Computed values

r²SCAN with spin–orbit coupling predicts that ordered Fe7Ga0.5Al0.5 in Cmmm has a magnetic anisotropy energy density of 0.076 MJ/m³, an E_MCA of 0.0065 meV per magnetic atom, an anisotropy field of 0.087 T, a magnetic hardness parameter κ of 0.14 and a theoretical maximum energy product of 146 kJ/m³.
r²SCAN with spin–orbit coupling gives Y2CoGa in P4/mmm a magnetic anisotropy energy density of -0.11 MJ/m³ and an E_MCA of -0.057 meV per magnetic atom.